Computed values

HfCr₃Ge₂ (space group P6₃/mmc), neutral V_{Cr} (7-fold site), 36-site supercell, all Δμ = 0 relative to the elemental phases
functional: r2SCAN meta-GGA
remark: doubtful
energy of formation: -0.07 eV

SrCuTiH₆ (space group F4̄3m), neutral Ti_{Sr}, 36-site supercell, all Δμ = 0 relative to the elemental phases
functional: BLYP
remark: doubtful: it includes the strain energy of another functional's geometry
energy of formation: 1.10 eV

BaAgAuSnSe₄ (space group C2), neutral V_{Ag}, 32-site supercell, all Δμ = 0 relative to the elemental phases
functional: r2SCAN+rVV10
energy of formation: 0.49 eV

CdZn₂O₃ (space group Cc), neutral V_{O} (site 2 of 3), 36-site supercell, all Δμ = 0 relative to the elemental phases
functional: vdW-DF
remark: doubtful: it includes the strain energy of another functional's geometry
energy of formation: 3.53 eV

SrLa₂Ag (space group P4mm), neutral V_{Sr}, 32-site supercell, all Δμ = 0 relative to the elemental phases
functional: HSE06 hybrid DFT
remark: doubtful: it includes the strain energy of another functional's geometry
energy of formation: 1.07 eV

Ca₂MnSnSe₄ (space group P2/m), neutral Sn_{Se} (next to 3 Ca, 1 Mn and 2 Sn), 32-site supercell, all Δμ = 0 relative to the elemental phases
functional: DFT-LDA
remark: doubtful: it includes the strain energy of another functional's geometry
energy of formation: 3.17 eV

In₄PAs₂Sb (space group P4̄2m), neutral Sb_{As}, 32-site supercell, all Δμ = 0 relative to the elemental phases
functional: HSE06 hybrid DFT
remark: doubtful: it includes the strain energy of another functional's geometry
energy of formation: 0.35 eV

BeCdSSe (space group P3m1), neutral V_{Cd}, 36-site supercell, all Δμ = 0 relative to the elemental phases
functional: PET-OMAD-S+D3(BJ) (machine-learned potential)
energy of formation: 1.36 eV

Sn₂SiGe₂ (space group P1), neutral Snᵢ, 30-site supercell, all Δμ = 0 relative to the elemental phases
functional: GGA-PBEsol
energy of formation: 2.27 eV

YSc₇ (space group Fm3̄m), neutral V_{Y}, 32-atom host supercell, Y-rich regime
functional: r2SCAN meta-GGA
energy of formation: 2.10 eV

InAl₇P₅As₃ (space group Cm), neutral V_{As} (site 2 of 3), 32-site supercell, all Δμ = 0 relative to the elemental phases
functional: MACE-MPA-0+D3(BJ) (machine-learned potential)
energy of formation: 2.66 eV

Ca2NbN3 (space group Cmc21), neutral Ca vacancy, 36-atom cell, from the pure elements
functional: GGA-PBEsol
energy of formation: 6.80 eV

Mg₁₃Co (space group C2/m), neutral V_{Mg} (site 1 of 5), 28-atom host supercell, Mg-rich regime
functional: r2SCAN meta-GGA
energy of formation: 0.87 eV

Pt₈Au (space group I4/mmm), neutral V_{Pt} (next to 1 Au and 11 Pt), 27-atom host supercell, Pt-rich regime
functional: r2SCAN+SOC
remark: doubtful: it includes the strain energy of another functional's geometry
energy of formation: 0.84 eV

TlIrCrO₆ (space group P312), neutral Fᵢ, 27-site supercell, all Δμ = 0 relative to the elemental phases
functional: DFT-LDA
remark: doubtful: it includes the strain energy of another functional's geometry
energy of formation: -0.13 eV

Ba2MgGa4Al3 (space group P-4m2), neutral Mg-on-Ba antisite, 30-atom cell, from the pure elements
functional: r2SCAN meta-GGA
energy of formation: 2.66 eV

NaYCoWO₆ (space group P2₁), neutral Y_{W}, 40-site supercell, all Δμ = 0 relative to the elemental phases
functional: r2SCAN meta-GGA
energy of formation: -0.05 eV

AuInTe₂, neutral V_{Au} in a sheet, 32-site supercell, all Δμ = 0 relative to the elemental phases
functional: GGA-PBEsol
energy of formation: 0.52 eV

PdSeO3, neutral Pd-on-Se antisite in a sheet, 40-atom cell, from the pure elements
functional: HSE06 hybrid DFT
remark: doubtful: it includes the strain energy of another functional's geometry
energy of formation: 4.11 eV

Sc₃Ni₈Sn (space group Cm), neutral V_{Ni} (site 1 of 4), 36-site supercell, all Δμ = 0 relative to the elemental phases
functional: vdW-DF-C09
remark: doubtful: it includes the strain energy of another functional's geometry
energy of formation: 1.65 eV

Mg₄CdZnSe₆ (space group P2/m), neutral Cuᵢ, 48-site supercell, all Δμ = 0 relative to the elemental phases
functional: r2SCAN+D3(BJ)+SOC
remark: doubtful: it includes the strain energy of another functional's geometry
energy of formation: 0.99 eV

SrCuF₄ (space group I4/mcm), neutral V_{Sr}, 24-site supercell, all Δμ = 0 relative to the elemental phases
functional: r2SCAN meta-GGA
energy of formation: 12.01 eV

Ti5Al2CN2 (space group R-3m), neutral N vacancy, 40-atom cell, from the pure elements
functional: GGA-PBEsol
energy of formation: 3.94 eV

RhSi₂ (space group Cmce), neutral V_{Rh}, 48-atom host supercell, Si-rich regime
functional: SOGGA
remark: doubtful: it includes the strain energy of another functional's geometry
energy of formation: 1.19 eV